Simulation summary

[r2SCAN] NiAsS (space group P213): density = 6.02 g/cm³, energy above competing phases = -20 meV/atom, cohesive energy = 3.87 eV/atom, states at Fermi level = 0.58 per eV per atom; vs experiment: density 5.964 g/cm³ (gersdorffite, 299 K, X-ray diffraction)
[PBE] Au-Sn compound AuSn4 (space group P4/mcc, #124): density = 8.55 g/cm³, energy above competing phases = 58 meV/atom, cohesive energy = 3.17 eV/atom, states at Fermi level = 0.46 per eV per atom; vs experiment: AuSn4 (η, PtSn4 type, Aea2): density 9.2 g/cm³
[optB86b-vdW] calcium bismuth iodide (CaBiI) (space group P4/nmm, #129): density = 6.47 g/cm³, states at Fermi level = 0.19 per eV per atom
[r2SCAN+rVV10] lead bismuth chloride (Pb2BiCl) (space group P6_3/mmc, #194): density = 8.47 g/cm³, energy above competing phases = 74 meV/atom, cohesive energy = 2.99 eV/atom, states at Fermi level = 0.05 per eV per atom
[r2SCAN] strontium tin sulfide (SrSnS3) (space group Pnma, #62): density = 4.37 g/cm³, energy above competing phases = 4 meV/atom, cohesive energy = 4.08 eV/atom
[r2SCAN+D4] NbOI2 (space group C2): density = 5.44 g/cm³, energy above competing phases = -38 meV/atom
[r2SCAN] NaSi2BO6 (space group I4_1/a, #88): density = 2.63 g/cm³, energy above competing phases = 32 meV/atom, cohesive energy = 6.15 eV/atom
[r2SCAN] BaLiTeF (space group P4/nmm, #129): density = 4.87 g/cm³, energy above competing phases = 55 meV/atom, cohesive energy = 4.28 eV/atom
[PBEsol] TaSbO4 (space group Cc, #9): density = 7.50 g/cm³; vs experiment: TaSbO4 (stibiotantalite, Pna21): density 7.46 g/cm³
[r2SCAN+U] cobalt indium oxide (CoInO3) (space group R3c, #161): density = 7.17 g/cm³, energy above competing phases = 114 meV/atom
[r2SCAN+rVV10] PbKHS2 (space group Cm, #8): density = 4.28 g/cm³, cohesive energy = 3.29 eV/atom
[r2SCAN+rVV10] KCrSnS4 (space group Pm): density = 3.32 g/cm³, energy above competing phases = -15 meV/atom, cohesive energy = 3.93 eV/atom; vs experiment: KCrSnS4 (trigonal): density 3.06 g/cm³ (115 K, calculated from X-ray cell)
[r2SCAN] ThTc2 (space group Fd-3m): density = 12.22 g/cm³, energy above competing phases = 65 meV/atom, cohesive energy = 6.22 eV/atom, states at Fermi level = 1.12 per eV per atom
[r2SCAN+rVV10] Ta3O7F (space group Amm2): density = 7.16 g/cm³, energy above competing phases = 96 meV/atom, cohesive energy = 7.27 eV/atom
[r2SCAN] PbTeO3 (space group Cc): density = 6.87 g/cm³, energy above competing phases = 17 meV/atom, cohesive energy = 3.92 eV/atom; vs experiment: PbTeO3 (cubic): density 7.39 g/cm³ (directly measured density)
[r2SCAN] scandium aluminate (ScAlO3) (space group C2/m, #12): density = 3.55 g/cm³, energy above competing phases = 30 meV/atom, cohesive energy = 6.78 eV/atom; vs experiment: ScAlO3 (perovskite, Pnma): density 4.28 g/cm³